Calculated properties

r2SCAN predicts that WMoO6 (P-6, no. 174) has an energy of formation of -2.10 eV/atom.
r²SCAN+rVV10 predicts that LaLuSe3 (Cmcm) has a density of 6.90 g/cm³, an energy above competing phases of -10 meV/atom and a cohesive energy of 5.62 eV/atom.
r2SCAN gives a (001)-oriented surface of TaW5Si2 (Pmma, no. 51) (remark: on (001), nearest to Si) a barrier to splitting gaseous H2O in r2SCAN of 0.10 eV, a barrier to splitting adsorbed H2O in r2SCAN of 0.31 eV and a transition-state energy for splitting H2O in r2SCAN of 0.1 eV.
r2SCAN gives CuZnAlS3 (C2221, no. 20) a volume of 18.9 Å³/atom.
r²SCAN+rVV10 gives W3TeS5 (C2/m, no. 12) (elements: metals) an energy of the cheapest swap of two unlike atoms of 9.53 eV.
r2SCAN gives TaNbSi (Pnma) a density of 10.24 g/cm³, an energy above competing phases of 57 meV/atom, a cohesive energy of 6.95 eV/atom and a states at Fermi level of 0.34 per eV per atom.
r2SCAN gives Y6In2HfN9 (P-31m, no. 162) a computed band gap of 0.00 eV.
r²SCAN+D4 gives 2H-LaBr2 a largest atomic moment of 0.35 μB, a magnetisation of 0.00 T and a lead of parallel spins over the best other order of -1 meV per magnetic atom.
PBEsol predicts that Rh2In2Sn (P3m1, no. 156) has a shear modulus of 53 GPa and a Young's modulus of 141 GPa.
r2SCAN gives Al3V3O8 (R-3m, no. 166) an energy of formation of -2.91 eV/atom.
HSE06 gives HfTaO3N (P21/c, no. 14) a volume of 11.1 Å³/atom.
r2SCAN predicts that a (10-1)-oriented surface of CrTi2N3 (C2/m, no. 12) has a surface energy of 1.38 J/m2.